| Formula | Space group | Case | Method | Remark | Ionization energy [eV] |
|---|---|---|---|---|---|
| ZnS | - | film, in (110) orientation,, approximately 10 Å thick | SCAN | - | 6.30 |
| monoclinic Ge4S3Se5(100) surface | C2, No. 5 | 10.2-Å-thick slab | DFT-LDA | - | 5.73 |
| akimotoite (MgSiO3) | R-3 | (0001) surface, 4.6 Å film | HSE06@PBE | - | 5.88 |
| trigonal CuInSSe(11-20) surface | P3m1, No. 156 | 4.0-Å-thick slab | DFT (PBE) | - | 5.06 |
| YPb2TaO6 | Amm2 | (010) surface, 9.3 Å film | r2SCAN meta-GGA | - | 6.31 |
| MgScAlO4 | R3m | (11-20) surface, 8.2 Å film | PBE+D2 | - | 5.65 |
| orthorhombic SiGe(110) surface | Imm2, No. 44 | 6.9 Å layer with hydrogen surface passivation | DFT (PBE) | - | 4.67 |
| rhombohedral In2SeS | R3m, No. 160 | 2D sheet, layer count 1 | BLYP+D3(BJ) | doubtful | 6.04 |